r2SCAN run on stannite-type CoCu2S4Sn finished: net magnetic moment μ = 0.37 μB/atom
PBE run on B2CoFe [Amm2], under uniaxial strain of +2% in the [100] direction, other dimensions fixed finished: net magnetic moment μ = 0.19 μB/atom
PBE+D3 run on CuO6Sn2Zn [R3] finished: net magnetic moment μ = 0.10 μB/atom
PBE+U run on AgMnO4P [P-1] finished: net magnetic moment μ = 0.00 μB/atom
rSCAN run on CrN3NbTi [P-3m1], uniaxial strain ε = +1.2% along [0001] finished: net magnetic moment μ = 0.40 μB/atom
PBEsol run on C1b MnPtSn finished: net magnetic moment μ = 1.18 μB/atom [observed: saturation moment per atom = 1.17 μB (ground state)]
PBEsol run on CeLaCo2Si2 [P4mm], +1% biaxial strain in the (001) plane, other dimensions held finished: net magnetic moment μ = 0.24 μB/atom
PBE run on CrNbO6PbSr [F-43m], biaxially strained by -0.75% in the (001) plane finished: net magnetic moment μ = 0.30 μB/atom
PBEsol run on Fe5Pd [P-3m1] finished: net magnetic moment μ = 2.27 μB/atom
PBE run on Co2Cu4PdPt [P4mm], at p = 10 GPa finished: net magnetic moment μ = 0.46 μB/atom
LDA run on GaGe2V [P3m1] finished: net magnetic moment μ = 0.00 μB/atom
PBE run on GdLaO6V2 [P4/mmm] (remark: not the ground state; doubtful: a reported test of magnetic order or of stability may not show what is said of it) finished: net magnetic moment μ = 0.89 μB/atom